Computed values

compound, space group, case, method, remark, result
Ag2AlTe3, Cc, "(010) surface, 13.3 Å film", HSE, -, work function 5.85 eV
Ti2As(001) surface, No. 139, film thickness 14.1 Å, optB88-vdW, -, density of states within about 0.2 eV of the Fermi level 1.040 states/eV per atom
Sc2PSbO8, No. 65, -, HSE, -, lattice constant a 6.398 Å; lattice constant b 6.689 Å; lattice constant c 5.943 Å; density 4.839 g/cm³; mean distance to the nearest neighbour 1.825 Å; mean distance from Sb to its 6 nearest neighbours 1.998 Å
ScHfN2(110) surface, No. 123, film thickness 9.0 Å, DFT-LDA, -, density of states within about 0.2 eV of the Fermi level 0.190 states/eV per atom
Ga2S2Te, R-3m, -, rVV10, without LO-TO splitting, top optical phonon 296 cm⁻¹
ordered BaSe0.25Te0.75, No. 47, "As substituting for Te (As(Te)) (site 2 of 2), substituted fraction x = 1/12", TM, doubtful: it includes the strain energy of another functional's geometry, substitution energy 2.42 eV
K2NaIrH6, No. 225, -, r2SCAN+SOC, -, energy of formation -0.46 eV per atom
TiNb2TaC4, No. 123, -, r²SCAN, -, density of states within about 0.4 eV of the Fermi level 0.338 states/eV per atom
Ca3Pt4Ga4, No. 121, "Hg substituting for Ga (Hg(Ga)), substituted fraction x = 1/12", DFT-LDA, -, density of states within about 0.4 eV of the Fermi level 0.369 states/eV per atom
Mg2ScZn, No. 216, "neutral vacant Zn site (Va(Zn)), 32-atom cell, μi = μi(pure element)", GGA-PBEsol, doubtful, defect formation energy 1.88 eV
SrCaO4, C2/m, "(010) surface, 9.5 Å film", GGA-PBEsol, -, electron affinity 1.61 eV
Cs2SnBr4I2, I4/mmm, "(100) surface, 11.9 Å film", AM05, -, ionization potential 6.09 eV
CaZn, No. 166, "Ni substituting for Zn (Ni(Zn)), substituted fraction x = 1/14", HSE, -, substitution energy 0.25 eV
ScPdAu4, -, "(010)-oriented film, thickness: approx. 9 Å, indexing: ordered cell, substitution: Cu for outermost Au", HSE, -, density of states within about 0.2 eV of the Fermi level 0.405 states/eV per atom
YPd9In2, No. 123, "neutral vacant In site (Va(In)), 24-atom cell, μi = μi(pure element)", HSE, doubtful: it includes the strain energy of another functional's geometry, defect formation energy 3.97 eV
Ag3Zn3Ga2, No. 12, -, HISS, -, calculated band gap 0.00 eV
ZrCuSn, No. 157, "neutral antisite Cu on the Zr sublattice (Cu(Zr)), 27-atom cell, μi = μi(pure element)", PET-MAD-S 1.6 (machine-learned potential), -, defect formation energy 1.34 eV
YbCu2Si2, I4/mmm, "(100) surface, 3.9 Å film", HSE, -, work function 3.97 eV
In5SnSb3Te, No. 1, "neutral antisite Sb on the In sublattice (Sb(In)) (site 4 of 5), 30-atom cell, μi = μi(pure element)", SevenNet-l3i5 (machine-learned potential), -, defect formation energy 1.00 eV
SnGeO3, No. 148, "2D form, 1L", rVV10, -, ionization potential 5.66 eV
MgCdHgS3(010) surface, No. 44, film thickness 10.3 Å, HSE, -, calculated smallest direct gap 2.365 eV
ScAsTe, No. 129, "Si substituting for As (Si(As)), substituted fraction x = 1/8", optB86b-vdW, doubtful: it includes the strain energy of another functional's geometry, substitution energy 0.58 eV
MoNi7, No. 187, "neutral antisite Mo on the Ni sublattice (Mo(Ni)) (site 3 of 3), molybdenum-rich, 24 atoms/cell", SevenNet-0 (machine-learned potential), -, defect formation energy -0.20 eV
WPt2, No. 71, "Ir substituting for Pt (Ir(Pt)), substituted fraction x = 1/18", r²SCAN, -, substitution energy 0.08 eV
Cd3Zn3SSe5, P3m1, "neutral Se vacancy (site 2 of 5), 36-atom cell", DD-RSH-CAM, doubtful, calculated widest gap near the Fermi level 1.861 eV
BeZnS2(100) surface, No. 33, film thickness 9.3 Å, HSE, -, ionization potential 6.87 eV
Sr2AuAl, No. 160, -, r2SCAN+SOC, -, density of states within about 0.4 eV of the Fermi level 0.773 states/eV per atom
Cd4OS3, Pmn21, -, GGA-PBEsol, -, calculated band gap 0.63 eV
cubic K2MnF6, -, "Cs substituting for K (Cs(K)), substituted fraction x = 1/8", GGA-PBEsol, -, substitution energy 0.04 eV
Ti2AlC MAX phase, No. 194, "Cr substituting for Ti (Cr(Ti)), substituted fraction x = 1/16", HISS, -, density of states within about 0.4 eV of the Fermi level 0.266 states/eV per atom
PbCd2SeTe2(010) surface, No. 8, film thickness 9.0 Å, r²SCAN, -, electron affinity 3.49 eV
Rh3Cu, I4/mmm, "(100) surface, 7.5 Å film", r²SCAN, -, density of states within about 0.2 eV of the Fermi level 1.706 states/eV per atom